Computed values

| formula | space group | method | modulus of rigidity (G) [GPa] | modulus of elasticity in tension [GPa] | observed |
|---|---|---|---|---|---|
| hexagonal terbium trihydroxide | P6_3/m | r²SCAN | 35 | 92 | - |
| N2SbSc3 | P6_3/mmc | r2SCAN+rVV10 | 85 | 212 | - |
| Be17Nb2 | R-3m | r²SCAN | 162 | 354 | shear modulus = 143 GPa (hR19), Young's modulus = 320 GPa (hR19) |
| CoMg3Sc2 | P4/mmm | r²SCAN | 41 | 99 | - |
| Nb4Ta5 | Fmmm | r²SCAN | 52 | 143 | - |
| EuO2Sr | R-3m | r²SCAN | 63 | 155 | - |
| Cs2GeSe3 | C2/m | r²SCAN | 6 | 15 | - |
| LaN3Ta | Cm | r²SCAN | 65 | 169 | - |
| Te2TlY3 | Immm | r2SCAN+rVV10 | 34 | 85 | - |
| La2O10Te2W | C2/c | r2SCAN+rVV10 | 42 | 110 | - |
| Hg2MoO3(SeO3) | Pbcm | r²SCAN | 23 | 61 | - |
| MnPtZn2 | Pmmn | r²SCAN | 56 | 147 | - |
| As4Ga2GeZn | I-42m | r2SCAN+rVV10 | 46 | 114 | - |
| Ba2BrP | R-3m | r²SCAN | 17 | 42 | - |
| AlCuTa | Amm2 | r²SCAN | 112 | 280 | - |
| In2ScSn | P4/mmm | r²SCAN | 19 | 51 | - |
| Ag2Ca3Cu | Pnma | r2SCAN+rVV10 | 18 | 47 | - |
| Bi8Ni7VY8 | F-43m | r²SCAN | 48 | 122 | - |
| K3O8V3 | P-3m1 | r2SCAN+U | 36 | 90 | - |
| CTbTh | R3m | r2SCAN+D4 | 32 | 82 | - |
| AuNb2Se6 | C2/m | r2SCAN+rVV10 | 20 | 51 | - |
| AlBrCa2O3 | P4/nmm | r²SCAN | 33 | 79 | - |
| low-temperature Ge3Ru2 | - | LDA | 107 | 273 | - |
| IrNiZr4 | I422 | r²SCAN | 25 | 71 | - |